Computed values

When a Sb atom (in C4H12N2Sb; bonded to 2 N, and to O of the surface) of the adsorbed product of the step O-H* + Sb(NMe2)3 → O-Sb(NMe2)2* + HNMe2 on (101)-oriented α-cristobalite SiO$_{2}$ with a single-silanol surface concentration of 4.9 × 10¹⁴ cm⁻² (at a coverage of 0.61/nm²) is calculated with HSE06 ΔSCF on r2SCAN+rVV10 geometries (remark: not checked against measurements; the product may have lower forms; less sure, as electrons probably drifted into a level that the hole pulls down), the core-level Sb 3d5/2 binding-energy shift (relative to Sb bonded to 3 N in gaseous Sb(NMe2)3) is 0.99 eV.